Simulation summary

When PdAgCd2 in Fm-3m is calculated with r2SCAN, the magnetic moment per atom is 0.00 Bohr magnetons per atom. When DyYO2Te in P21/c, #14 is calculated with r2SCAN (remark: 4f moments left out), the magnetic moment per atom is 0.00 Bohr magnetons per atom.